Computed values

| crystal | symmetry | system | functional | remark | result |
|---|---|---|---|---|---|
| one Ni atom on free-standing graphene with a Stone-Wales defect | - | - | HSE06+rVV10 on r2SCAN+rVV10 geometries | the same calculation in r2SCAN+rVV10 missed its lab check | binding energy (at its deepest site, against the free atom, positive if bound) 1.04 eV; energy relative to the free atom (at the transition state for passing through) 2.50 eV; energy relative to an adatom on the pristine sheet (at its deepest site) -0.47 eV; energy relative to an adatom on the pristine sheet (at the transition state for passing through) 3.07 eV |
| Cu | Fm-3m | Ag-F pair (Ag on Cu's site and F on Cu's site), 108-site supercell, 2.82 Å apart, on lattice sites 2.53 Å apart, sharing no host neighbours | PBEsol on rescaled r2SCAN geometries | the same calculation in r2SCAN missed its lab check on indium's pairs in Cu and Ag | binding energy (positive if they attract) 0.150 eV |
| one Cs atom on free-standing pristine monolayer 1T-HfSe2 | - | - | RPBE on r2SCAN+rVV10 geometries | the same calculation in r2SCAN+rVV10 missed its lab check | binding energy (at its deepest site, against the free atom, positive if bound) 2.32 eV |
| Mg (single atom) / free-standing 1L h-BN with tetravacancy (1 N + 3 adjacent atoms missing) | - | - | RPBE on r2SCAN+rVV10 geometries | the same calculation in r2SCAN+rVV10 missed its lab check | binding energy (at its deepest site, against the free atom, positive if bound) 4.60 eV; energy relative to an adatom on the pristine sheet (at its deepest site) -4.65 eV |
| Sn (single atom) / free-standing pristine 1L 1T-SnS2 | - | - | rev-vdW-DF2 on r2SCAN+rVV10 geometries | the same calculation in r2SCAN+rVV10 missed its lab check; may not be converged | binding energy (at its deepest site, against the free atom, positive if bound) 2.74 eV |
| one Cr atom on free-standing monolayer 1H-WS2 with a vacancy of one W and all its six S neighbours | - | - | HSE06+rVV10 on r2SCAN+rVV10 geometries | the same calculation in r2SCAN+rVV10 missed its lab check; the empty opening is metastable | binding energy (at its deepest site, against the free atom, positive if bound) 5.26 eV; energy relative to an adatom on the pristine sheet (at its deepest site) -4.43 eV |
| one Rh atom on free-standing monolayer h-BN with a single B vacancy, at 4% biaxial tension | - | - | rev-vdW-DF2 on r2SCAN+rVV10 geometries | the same calculation in r2SCAN+rVV10 missed its lab check | binding energy (at its deepest site, against the free atom, positive if bound) 9.10 eV; energy relative to the free atom (at the transition state for passing through) -7.63 eV; energy relative to an adatom on the pristine sheet (at its deepest site) -7.48 eV; energy relative to an adatom on the pristine sheet (at the transition state for passing through) -6.01 eV |
| single Ir atom on suspended single-layer GaS with one V_S in the top face | - | - | HSE06+rVV10 on r2SCAN+rVV10 geometries | the same calculation in r2SCAN+rVV10 missed its lab check | binding energy (at its deepest site, against the free atom, positive if bound) 7.66 eV; energy relative to an adatom on the pristine sheet (at its deepest site) -4.50 eV |
| one Na atom on free-standing graphene with a six-atom hole (one ring) whose 6 rim atoms are replaced by N | - | - | HSE06+rVV10 on r2SCAN+rVV10 geometries | the same calculation in r2SCAN+rVV10 missed its lab check | binding energy (at its deepest site, against the free atom, positive if bound) 4.37 eV; energy relative to an adatom on the pristine sheet (at its deepest site) -3.57 eV |
| individual V atom on a free-standing 1H-WSe2 membrane with a single-atom W vacancy | - | - | RPBE on r2SCAN+rVV10 geometries | the same calculation in r2SCAN+rVV10 missed its lab check | binding energy (at its deepest site, against the free atom, positive if bound) 10.15 eV; energy relative to the free atom (at the transition state for passing through) -4.02 eV; energy relative to an adatom on the pristine sheet (at its deepest site) -9.00 eV; energy relative to an adatom on the pristine sheet (at the transition state for passing through) -2.87 eV |
| one Pd atom on free-standing monolayer 1H-MoS2 with one Mo vacancy | - | - | r2SCAN+rVV10 | this method missed its lab check | binding energy (at its deepest site, against the free atom, positive if bound) 6.82 eV; energy relative to the free atom (at the transition state for passing through) -6.28 eV; energy relative to bulk Pd (at its deepest site) -2.38 eV; energy relative to bulk Pd (at the transition state for passing through) -1.84 eV; energy relative to an adatom on the pristine sheet (at its deepest site) -4.17 eV; energy relative to an adatom on the pristine sheet (at the transition state for passing through) -3.63 eV |
| one aluminum atom on an unsupported 1H-WSe2 monolayer with a pair of selenium vacancies stacked directly above one another in the two faces | - | - | HSE06+rVV10 on r2SCAN+rVV10 geometries | the same calculation in r2SCAN+rVV10 missed its lab check | binding energy (at its deepest site, against the free atom, positive if bound) 2.49 eV; energy relative to the free atom (at the transition state for passing through) -0.62 eV; energy relative to an adatom on the pristine sheet (at its deepest site) -1.45 eV; energy relative to an adatom on the pristine sheet (at the transition state for passing through) 0.42 eV |
| one Zn atom on substrate-free monolayer 1H-WS2 with one vacant W site | - | - | rev-vdW-DF2 on r2SCAN+rVV10 geometries | the same calculation in r2SCAN+rVV10 missed its lab check | binding energy (at its deepest site, against the free atom, positive if bound) 2.51 eV; energy relative to an adatom on the pristine sheet (at its deepest site) -2.37 eV |
| one Ca atom on free-standing monolayer h-BN with a 21.8° tilt boundary of pentagons and heptagons, with B-B bonds | - | - | RPBE on r2SCAN+rVV10 geometries | the same calculation in r2SCAN+rVV10 missed its lab check | binding energy (at its deepest site, against the free atom, positive if bound) 0.11 eV; energy relative to the free atom (at the transition state for passing through) 4.86 eV; energy relative to an adatom on the pristine sheet (at its deepest site) -0.20 eV; energy relative to an adatom on the pristine sheet (at the transition state for passing through) 4.76 eV |
| one Mo atom on free-standing monolayer 1H-MoS2 with one Mo vacancy | - | - | r2SCAN+rVV10 | this method missed its lab check | binding energy (at its deepest site, against the free atom, positive if bound) 13.54 eV; energy relative to bulk Mo (at its deepest site) -7.55 eV; energy relative to an adatom on the pristine sheet (at its deepest site) -12.36 eV |
| one Cr atom on suspended single-layer h-BN with a double vacancy | - | - | RPBE on r2SCAN+rVV10 geometries | the same calculation in r2SCAN+rVV10 missed its lab check | binding energy (at its deepest site, against the free atom, positive if bound) 5.95 eV; energy relative to the free atom (at the transition state for passing through) -5.75 eV; energy relative to an adatom on the pristine sheet (at its deepest site) -6.08 eV; energy relative to an adatom on the pristine sheet (at the transition state for passing through) -5.89 eV |
| one hafnium adatom on unsupported graphene with a 555–777 reconstructed divacancy | - | - | RPBE on r2SCAN+rVV10 geometries | the same calculation in r2SCAN+rVV10 missed its lab check | binding energy (at its deepest site, against the free atom, positive if bound) 2.98 eV; energy relative to the free atom (at the transition state for passing through) 0.47 eV; energy relative to an adatom on the pristine sheet (at its deepest site) -2.10 eV; energy relative to an adatom on the pristine sheet (at the transition state for passing through) 1.36 eV |
| one Fe atom on free-standing monolayer 1T-TiS2 with one S vacancy in the upper face | - | - | RPBE on r2SCAN+rVV10 geometries | the same calculation in r2SCAN+rVV10 missed its lab check | binding energy (at its deepest site, against the free atom, positive if bound) 3.63 eV; energy relative to the free atom (at the transition state for passing through) -1.90 eV; energy relative to an adatom on the pristine sheet (at its deepest site) 0.14 eV; energy relative to an adatom on the pristine sheet (at the transition state for passing through) 1.87 eV |
| one Na atom on suspended single-layer 1T-TiS2 with a closest-spaced pair of V_S, one per face | - | - | rev-vdW-DF2 on r2SCAN+rVV10 geometries | the same calculation in r2SCAN+rVV10 missed its lab check; includes a lasting relaxation of the sheet; the empty opening is metastable | binding energy (at its deepest site, against the free atom, positive if bound) 2.73 eV; energy relative to the free atom (at the transition state for passing through) -0.78 eV; energy relative to an adatom on the pristine sheet (at its deepest site) 0.10 eV; energy relative to an adatom on the pristine sheet (at the transition state for passing through) 2.04 eV |
| single Ca atom on freestanding 1H-WS2 monolayer with one S vacancy in the top S layer | - | - | HSE06+rVV10 on r2SCAN+rVV10 geometries | the same calculation in r2SCAN+rVV10 missed its lab check | binding energy (at its deepest site, against the free atom, positive if bound) 3.51 eV; energy relative to the free atom (at the transition state for passing through) 5.20 eV; energy relative to an adatom on the pristine sheet (at its deepest site) -2.55 eV; energy relative to an adatom on the pristine sheet (at the transition state for passing through) 6.16 eV |
| one nickel atom on an unsupported 1H-MoSe2 monolayer with a pair of selenium vacancies stacked directly above one another in the two faces | - | - | rev-vdW-DF2 on r2SCAN+rVV10 geometries | the same calculation in r2SCAN+rVV10 missed its lab check | binding energy (at its deepest site, against the free atom, positive if bound) 4.12 eV; energy relative to an adatom on the pristine sheet (at its deepest site) -1.11 eV |
| Y adatom on free-standing bicrystalline graphene with a pentagon-heptagon tilt boundary, θ = 21.8° | - | - | r2SCAN+rVV10 | this method missed its lab check | binding energy (at its deepest site, against the free atom, positive if bound) 2.89 eV; energy relative to the free atom (at the transition state for passing through) 3.83 eV; energy relative to bulk Y (at its deepest site) 1.44 eV; energy relative to bulk Y (at the transition state for passing through) 8.17 eV; energy relative to an adatom on the pristine sheet (at its deepest site) -1.14 eV; energy relative to an adatom on the pristine sheet (at the transition state for passing through) 5.58 eV |
| one Cu atom on free-standing monolayer 1H-MoS2 with Nb in place of one Mo | - | - | rev-vdW-DF2 on r2SCAN+rVV10 geometries | the same calculation in r2SCAN+rVV10 missed its lab check | binding energy (at its deepest site, against the free atom, positive if bound) 3.03 eV; energy relative to the free atom (at the transition state for passing through) 1.73 eV; energy relative to an adatom on the pristine sheet (at its deepest site) -1.67 eV; energy relative to an adatom on the pristine sheet (at the transition state for passing through) 3.09 eV |
| Ag (single atom) / free-standing pristine 1L 1T-HfSe2 | - | - | rev-vdW-DF2 on r2SCAN+rVV10 geometries | the same calculation in r2SCAN+rVV10 missed its lab check | binding energy (at its deepest site, against the free atom, positive if bound) 1.32 eV |